We ran DFT-r2SCAN on the point defect $\mathrm{P_{S}}$ (site 3 of 3) in ordered CdS$_{0.6}$Te$_{0.4}$ (Cm, No. 8) (1 in every 9 substituted) and found that its unit cell dimension a is 14.45 Å, its cell length b is 4.290 Å, its unit cell dimension c is 10.71 Å, its average distance from the impurity site to the 4 nearest atoms is 2.495 Å and its atomic volume change ΔΩ/Ω$_{0}$ is 0.054 %.
We ran DFT-r2SCAN on Mg$_{3}$Sc$_{2}$Co$_{2}$ (P2/m, No. 10) and found that its unit cell dimension a is 3.540 Å, its cell length b is 3.536 Å, its unit cell dimension c is 10.80 Å, its theoretical density is 3.495 g/cm³, its mean nearest-neighbour (NN) spacing is 2.623 Å and its mean bond length at the Sc site for 6-fold coordination is 2.673 Å.
When the point defect $\mathrm{Pb_{Al}}$ (site 2 of 3) in Ti$_{2}$CuAl$_{3}$ (P3m1, No. 156) (doped with 8.33% lead) is calculated with DFT-r2SCAN, the unit cell dimension a is 2.884 Å, the unit cell dimension c is 13.31 Å, the average distance from the impurity site to the 12 nearest atoms is 2.903 Å and the atomic volume change ΔΩ/Ω$_{0}$ is 3.629 %.
We ran DFT-r2SCAN on the point defect $\mathrm{Ta_{Zn}}$ in ZnSiO$_{3}$ ilmenite (1 in every 8 substituted) and found that its unit cell dimension a is 4.734 Å, its unit cell dimension c is 14.28 Å, its average distance from the impurity site to the 3 nearest atoms is 2.172 Å and its atomic volume change ΔΩ/Ω$_{0}$ is 3.039 %.
We ran DFT-PBEsol on the point defect $\mathrm{As_{Ga}}$ in CsCl-type CoGa (1 in every 16 substituted) and found that its unit cell dimension a is 2.845 Å, its average distance from the impurity site to the 8 nearest atoms is 2.398 Å and its atomic volume change ΔΩ/Ω$_{0}$ is 0.522 %.
When Sn substituting for Se in wurtzite CdSe (P63mc) (1 in 18) is calculated with DFT-r2SCAN, the unit cell dimension a is 4.369 Å, the unit cell dimension c is 7.087 Å, the average distance from the impurity site to the 4 nearest atoms is 2.804 Å and the atomic volume change ΔΩ/Ω$_{0}$ is 1.454 %.
When Pt3Au (R-3m) is calculated with DFT-r2SCAN, the unit cell dimension a is 2.792 Å and the unit cell dimension c is 28.08 Å.
When In$_{4}$AlAsSb$_{4}$ (P1, No. 1) is calculated with DFT-r2SCAN, the unit cell dimension a is 4.514 Å, the cell length b is 6.372 Å and the unit cell dimension c is 11.93 Å.
When Mg2Al4Ti2SO11 (P1) (close pair) is calculated with DFT-HSE06, the unit cell dimension a is 7.188 Å, the cell length b is 7.514 Å, the unit cell dimension c is 7.428 Å and the minimum distance between the two sulfur atoms is 2.845 Å.
When the point defect $\mathrm{N_{O}}$ (3-fold site) in InCu$_{7}$O$_{4}$ (C2/m, No. 12) (doped with 8.33% nitrogen) is calculated with DFT-r2SCAN, the unit cell dimension a is 6.308 Å, the cell length b is 5.942 Å, the unit cell dimension c is 9.028 Å, the average distance from the impurity site to the 3 nearest atoms is 1.834 Å and the atomic volume change ΔΩ/Ω$_{0}$ is -1.891 %.
When the point defect $\mathrm{Zn_{As}}$ (6-fold site) in alpha-As$_{2}$Te$_{3}$ (C2/m, No. 12) (1 in every 12 substituted) is calculated with r²SCAN+rVV10, the unit cell dimension a is 14.66 Å, the cell length b is 3.996 Å, the unit cell dimension c is 9.941 Å, the average distance from the impurity site to the 6 nearest atoms is 2.880 Å and the atomic volume change ΔΩ/Ω$_{0}$ is -1.313 %.
When Tl$_{2}$CrFCl$_{3}$ (Immm, No. 71) is calculated with DFT-r2SCAN, the unit cell dimension a is 3.953 Å, the cell length b is 5.260 Å, the unit cell dimension c is 16.59 Å, the theoretical density is 5.644 g/cm³, the mean nearest-neighbour (NN) spacing is 2.567 Å and the nearest-neighbor distance averaged over Cl atoms is 2.557 Å.